reaction of GeH4 with SiH2Cl2 to form GeH3SiHCl2 and H2 in the gas phase by r2SCAN-D4//ωB97X-D3(BJ) (remark: not checked against measurements) → singlet TS enthalpy relative to isolated reactants (T = 298 K) 236.7 kJ/mol
BN (F-43m), Fe substitutional on B, charge -2, 3 unpaired electrons by PBEsol (partly with r2SCAN force constants) + T-matrix (remark: not checked against measurements; the defect's scattering is probably a little low; a charged defect's resonance can depend on the cell's size; leaves out scattering by the defect's spin or reorientation; from a small supercell, whose images affect the defect strongly) → f_res,min from the phonon scattering phase shifts, sharp or broad resonance 6.4 THz
clean (0001) surface of ruthenium, band of the rock of CH3 bonded to N (mixed with the antisymmetric N-C stretch of CH3 bonded to N; the 3rd highest in wavenumber of 4 such; one mode per cell) at the reacting site after the step Hf(NMe2)4 → Hf(NMe2)3* + NMe2*, 1.0 nm² cell by r2SCAN+rVV10 (remark: the product may have lower forms) → proportion of the band due to the named motion 47 %
hydroxylated wurtzite ZnO(10-10), with 3.0 terminal OH, 3.0 bridging OH and 3.0 H2O per nm², reaction O-H* + Ti(OiPr)4 → O-Ti(OiPr)3* + iPrOH (first ligand exchange), 1.34 nm² cell by ωB97M-V//r2SCAN+rVV10 (remark: r2SCAN+rVV10 missed its lab check on barriers; the path ends above the lowest product, and the step's own rise may be far lower) → overall energy barrier including desorption (largest rise from any state to a later one) 1.59 eV
initially bare GaN(10-10), after replacing 3.0 N per nm² by 3 Br each, 0.99 nm² cell by r2SCAN+rVV10 (remark: a rebuilt layer, which a real surface needn't reach; from a provisional projection) → bond-averaged Br-Ga ICOHP for added Br atoms with Ga coordination number 2 -4.21 eV, mean bromine–gallium bond order (ICOBI) for added bromine bound to 2 Ga 0.58
monoclinic HfO2(-111) hydroxylated to 2.3 bridged and 2.3 terminal OH groups/nm², C atom (in C3H7AlO; bonded to 3 H and C; one of 2 alike) of the adsorbed product of the step O-H* + O-AlMe(OiPr)* → (O)2Al(OiPr)* + CH4 (earlier: AlMe2(OiPr) monomer binds at O-H and loses Me as CH4), coverage 0.76 per nm² by r2SCAN ΔSCF on r2SCAN+rVV10 geometries (remark: not checked against measurements; the product may have lower forms) → C 1s ΔBE relative to C bound to 3 H and C in gas-phase DMAI -0.51 eV, initial-state part of the C 1s shift (relative to C bonded to 3 H and C in gaseous AlMe2(OiPr)) 0.53 eV, final-state relaxation contribution to the C 1s core-level shift, referenced to C bonded to 3 H and C in the free AlMe2(OiPr) molecule -1.04 eV
monoclinic ZrO2 (P2_1/c), Co substitutional on Zr, charge +1, spin 2, about C1 symmetry, nucleus: O with 1 Co at 2.19 Å and 2 Zr at 2.25 to 2.28 Å, 2.19 Å from the atom with the most spin by HSE06 (remark: a lower, rearranged state exists; the ground state is unsure) → ¹⁷O A_iso -23.2 MHz, uniaxial hyperfine constant b of the oxygen-17 nucleus (A∥ = a + 2b) -30.8 MHz, ¹⁷O quadrupolar coupling constant CQ -14.8 MHz, quadrupole asymmetry parameter 0.22, ∫(ρ↑ − ρ↓) dV over the atom's Voronoi cell 0.966 electrons, integrated s spin density inside the atomic PAW sphere 0.018 electrons
amorphous In-Ga-Zn oxide (In:Ga:Zn = 3:2:1), Zn atom (bonded to 4 O at 1.94 to 2.02 Å), defect-free, quenched sample 7 by r2SCAN with semicore states (remark: such values missed their lab check; a learned potential made the glass) → ⁶⁷Zn quadrupole coupling constant (C_Q) 14.5 MHz
θ-CuAl2 (211) twin boundary with Mg replacing Cu, 2.71 solute atoms per nm² by PBEsol + Landauer transport (remark: the same calculation in r2SCAN missed its lab check on pure metals' clean boundaries; may include another fault beside the boundary; a lower, rearranged form isn't counted; may not be converged) → solute-induced increase in specific grain boundary resistance 0.062 fΩ m², specific resistance (resistance × area) 0.929 fΩ m², 1 − T̄ (T̄ = mean electron transmission probability) 47.8 %, Landauer conductance per unit cross-sectional area 0.5149 ×10¹⁵ S/m²
alpha-quartz SiO2, Al substitutional on Si adjacent to a Ge substitutional on Si, net spin 2 μB at charge +1 and 1 μB at charge 0, in a metastable form at charge +1 by DD-r2SCAN (remark: the pair isn't bound at some charges; from an extrapolated curve; such barriers missed their lab check, and real ones can be far lower) → Eb,p (classical, CC diagram, q = 0 before capture) 0.02 eV
the aqueous cleavage of the Si-C bond of SiF3-C6H5 (a cluster model of a low-k film, as made or after a plasma) by HF2⁻, 3 further explicit waters, etchant at 1 mol/L, associative path by ωB97M-V/C-PCM//B3LYP-D4 (remark: this method missed its lab check; no saddle was found, so a constrained structure stands in for it) → first transition-state free energy referenced to the reactants at infinite separation (silicon–fluorine bond formation, 25 °C) 38.8 kJ/mol
Si, Sb substitutional adjacent to a Si self-interstitial, net spin 1 μB at charge +2 and 0 μB at charge +1 by HISS (remark: it has rearranged away from the named sites; the pair isn't bound at some charges; such values missed their lab check) → Eem^vert (e⁻ capture, initial q = +2) 0.74 eV, vertical electron photoionization energy of the defect in charge state +1 1.15 eV, vertical transition energy for radiative hole capture, initial charge state +1 0.27 eV, E_opt (vertical), hole photoionization to the valence band from charge +2 0.68 eV
substitutional chlorine impurity (Cl_O) in an amorphous oxide of In and Ga in the atomic ratio 2:1 by r2SCAN (remark: a learned potential made the glass; not checked against measurements; only 4 of 8 sites gave a value; the sites that gave a value needn't be typical; some of the neutral vacancies are shallow in r2SCAN, and may ionise in a larger cell) → standard deviation over sites of the Fermi level, counted upwards from the conduction band minimum, at which the ion takes two electrons and parts into a neutral O vacancy and a distant ion (charge +1) 0.34 eV
a-In–Ga–Zn–O with cation ratio In:Ga:Zn = 1:1:2, Zn atom (with a share of the trapped electrons; neighbours O at 1.94, 2.05 and 2.23 Å; nearest metal In at 2.68 Å; 1.95 Å from the defect) at an O vacancy with one H 4.8 Å away (charge -1; as H on metal; the missing O was bonded to 1 In and 2 Zn; the metals nearest to the vacant site are In at 1.4 Å, Zn at 2.0 Å, Zn at 2.5 Å, Zn at 3.1 Å and Zn at 3.3 Å) by r2SCAN ΔSCF (remark: not checked against measurements; a learned potential made the glass; metals trap two of the electrons, and in HSE06 such forms are almost never as stable as charge +1; without the cell's charged background, about 0.2 eV higher per unit of positive charge) → XPS chemical shift ΔEb of the Zn 2p level relative to its mean in the defect-free film 0.06 eV
the aqueous cleavage of the Si-O bond of Si(OSiH3)F2-OSiH3 (a cluster model of SiO2) by HF2⁻, 4 further explicit waters, etchant at 1 mol/L, an alternative to the lowest path found, associative path by ωB97M-V/SMD//B3LYP-D4 (remark: this method missed its lab check) → overall free-energy barrier ΔG‡ (25 °C, largest climb from the reactants or any earlier minimum) 28.1 kJ/mol
Al3Hf (I4/mmm), free-standing (101) slab, 0.81 nm thick,, D022 structure, 9 atomic layers, both faces Al-terminated and cut 0.90 Å above the next Al layer by PBEsol + non-self-consistent spin-orbit coupling on rescaled r2SCAN geometries (remark: partly reconstructed from the ideal cut) → N(EF) 0.245 states/(eV atom)
(110)-oriented molybdenum with 4.8 × 10¹⁴ nitrogen atoms/cm² added to its bare surface, recoil ejection of MoN from the surface, kick along the outward normal to the group MoN as a whole with ligands that it shared with its neighbours, which has 10 Mo-Mo, 1 Mo-N and 2 N-Mo bonds to the surface and whose Mo lies 0.94 Å below the highest atom, 0.84 nm² cell at 0 K by RPBE on r2SCAN geometries (remark: the same calculation in r2SCAN missed its lab check on differences between elements' cohesive energies) → neutral MoN removal energy at frozen geometry 10.13 eV
Sr-Si co-doped h-BN-like AlN (4.17% Sr, 4.17% Si of cation sites), constrained to be planar, stress-free, one quasi-random Al44Sr2Si2N48 cell by r2SCAN+rVV10 → average Bader charge of Al 2.52 e, average Bader charge of Sr 1.35 e, average Bader charge of Si 3.12 e, average Bader charge of N -2.50 e
Rh(cod) adsorbed on Rh(100), cod: 1,5-cyclooctadiene by rev-vdW-DF2 → Bader net charge Q_ads 0.23 e, change in work function due to adsorption of one adsorbate per 1.16 nm² -1.00 eV, largest harmonic frequency of the adsorbed species 3016 cm^-1
Ta (P4_2/mnm), H bound to a monovacancy, the lowest of the inequivalent Ta sites, vacancies in equilibrium, under 1 bar of H2, if no compound forms by PBEsol on rescaled r2SCAN geometries (remark: not checked against measurements) → base-10 logarithm of the solid solubility of hydrogen at 100 °C in atoms per matrix atom -32.2, base-10 logarithm of the solid solubility of hydrogen at 400 °C in atoms per matrix atom -19.5, base-10 logarithm of the solid solubility of hydrogen at 800 °C in atoms per matrix atom -13.6
C (Fd-3m), Mg substitutional adjacent to a H interstitial, net spin 1 μB at charge 0 and 0 μB at charge -1 by HISS (remark: this method missed its lab check) → charge-state transition level (0/−) referenced to the VBM 2.33 eV, charge-state transition level (0/−) under the CBM 3.69 eV
gaseous SiF2(NMe2), name: (dimethylamido)difluorosilicon by binary-encounter-Bethe (BEB) theory on G0W0 levels//ωB97X-D3(BJ) (remark: this method missed its lab check) → peak electron-impact TICS 12.9 Å²
gaseous SnO2, name: tin dioxide by binary-encounter-Bethe (BEB) theory on G0W0 levels//ωB97X-D3(BJ) (remark: not checked against measurements) → total electron-impact ionization cross section Q_ion(12 eV) 0.145 Å², total electron-impact ionization cross section Q_ion(15 eV) 1.11 Å², total electron-impact ionization cross section Q_ion(20 eV) 2.76 Å², total electron-impact ionization cross section Q_ion(30 eV) 4.87 Å², total electron-impact ionization cross section Q_ion(50 eV) 6.69 Å², total electron-impact ionization cross section Q_ion(70 eV) 7.15 Å²
amorphous Si2N2O with 1.7 NH2, 3.4 OH and 3.4 NH per nm², reaction NH2* + H2S → SH* + NH3 (surface group's replacement), 1.18 nm² cell by HSE06-D3(BJ)//r2SCAN+rVV10 (remark: not checked against measurements; a higher saddle may lie on the way; its edge-sharing tetrahedra may be unusually reactive; one patch of a glass that a learned potential made) → transition-state energy above the adsorbed reactants 0.51 eV, ETS relative to the separated reactants 0.03 eV